Computed values

gas-phase reaction Ru(Me-amd)3 → Ru(Me-amd)2 + Me-amd, Me-amd: N,N'-dimethylacetamidinato
functional: a collision-limit estimate on ωB97M-V//PBE0-D3(BJ)
remark: not checked against measurements
log10 of an upper bound on the high-pressure rate constant in s⁻¹ (200 °C): -8.4
log10 of an upper bound on the high-pressure rate constant in s⁻¹ (300 °C): -3.2
log10 of an upper bound on the high-pressure rate constant in s⁻¹ (400 °C): 0.4

low-density amorphous InGaZnO4 (5.53 g/cm³), In atom (neighbours O at 2.08, 2.12, 2.15, 2.22 and 2.31 Å; H at 1.91 Å; nearest metal Zn at 3.12 Å; 1.91 Å from the defect) at an O vacancy holding two H (charge +2; as one H on metal and a hydroxyl; the missing O was bonded to 4 In; nearest metals In at 2.3 Å, In at 2.3 Å, In at 2.3 Å, In at 2.6 Å and Ga at 3.6 Å)
functional: r²SCAN ΔSCF
remark: not checked against measurements; a learned potential made the glass; without the cell's charged background, about 0.2 eV higher per unit of positive charge
core-level In 3d binding-energy shift (relative to its element's mean in the defect-free film): 0.23 eV

H_i in a-In-Ga-O (In:Ga = 1:1), charge +1, hydroxyl O bonded to In at 2.16 and 2.36 Å, next O at 2.2 Å from H
functional: DFT-r2SCAN
remark: a learned potential made the glass; this method's wavenumbers just missed their lab check
harmonic O-H stretch wavenumber: 3572 cm-1
O-H bond length: 0.976 Å
Bader charge of H: 0.59 e

dried non-crystalline SiO2 with strained, surface-exposed Si and free OH at an areal density of 1.4 nm⁻², C atom (in C2H4O; bonded to 3 H and C) of reacted MeCHO (inserted into a surface Si-O bond), adsorbed at an areal density of 0.69/nm²
functional: PBEsol ΔSCF on r²SCAN+rVV10 geometries
remark: its lab check passed, but had no case like this; one small patch, and a learned potential made the glass; the surface is metastable, as it has a lower form; other products may be lower
core-level C 1s binding energy (from the vacuum level of the adsorbate-free surface, calibrated to one measured line): 290.41 eV